Calculated properties

Within PBE0-D3(BJ)//ωB97X-D3(BJ), the gas-phase ion-pair formation e⁻ + In(C5Me5)Me → In(C5Me5)⁺ + CH3⁻ + e⁻ (remark: not checked against measurements) is found to have a thermochemical onset at 0 K of 7.12 eV.
the gas-phase dissociative electron attachment e⁻ + MoOCl(OtBu) → MoOCl + OtBu⁻ was studied in PBE0-D3(BJ)//ωB97X-D3(BJ) (remark: not checked against measurements), where its thermochemical onset at 0 K equals 2.48 eV.
Within B2GP-PLYP-D3(BJ)//ωB97X-D3(BJ), neutral loss of CO on electron ionization of gaseous IrH(CO) (products: IrH⁺ + CO + 2 e⁻) (remark: not checked against measurements; includes a large, rough spin-orbit shift) is found to have a thermochemical onset at 0 K of 11.50 eV.
Within PBE0-D3(BJ)//ωB97X-D3(BJ), the ionizing electron collision that splits a free BeO molecule to give O + Be⁺ + 2e (remark: not checked against measurements) is found to have a thermochemical onset at 0 K of 13.37 eV.
Within r²SCAN-D4//ωB97X-D3(BJ), the gas-phase dissociative ionization e⁻ + isoprene → CH3C(CH2)CCH2⁺ + H + 2 e⁻ (parent molecule: 2-methyl-1,3-butadiene) is found to have a thermochemical onset at 0 K of 11.41 eV.
Within CCSD(T)//ωB97X-D3(BJ), the appearance of F⁺ from gaseous RhOF under electron impact (co-products: RhO + 2 e⁻) (remark: not checked against measurements; some of this molecule's thresholds have a large triples correction) is found to have a thermochemical onset at 0 K of 21.46 eV.
F⁻ production by DEA to gas-phase SnF3(NH2) with SnF2(NH2) as the neutral fragment was studied in r²SCAN-D4//ωB97X-D3(BJ) (remark: not checked against measurements), where its thermochemical onset at 0 K equals 1.23 eV.
the gas-phase dissociative ionization e⁻ + CoOBr2 → CoBr2⁺ + O + 2 e⁻ was studied in ωB97M-V//ωB97X-D3(BJ) (remark: not checked against measurements; unsure, as CCSD(T) disagrees; a ground state's spin is unsure), where its thermochemical onset at 0 K equals 11.82 eV.
the gas-phase ion-pair formation e⁻ + AlH2(SMe) → AlH2⁺ + SMe⁻ + e⁻ was studied in r²SCAN-D4//ωB97X-D3(BJ) (remark: not checked against measurements), where its thermochemical onset at 0 K equals 9.32 eV.
the gas-phase ion-pair formation e⁻ + GeMe3I → GeMe3⁺ + I⁻ + e⁻ was studied in CCSD(T)//ωB97X-D3(BJ) (remark: not checked against measurements), where its thermochemical onset at 0 K equals 6.55 eV.
Within r²SCAN-D4//ωB97X-D3(BJ), the gas-phase dissociative electron attachment e⁻ + ZrCp2Me2 → ZrCp2Me⁻ + CH3 (remark: not checked against measurements; a ground state's spin is unsure) is found to have a thermochemical onset at 0 K of 2.23 eV.
Within PBE0-D3(BJ)//ωB97X-D3(BJ), the gas-phase dissociative ionization e⁻ + Mo(cod)(CO) → Mo(cod) + CO⁺ + 2 e⁻ (cod: 1,5-cyclooctadiene) (remark: not checked against measurements) is found to have a thermochemical onset at 0 K of 15.58 eV.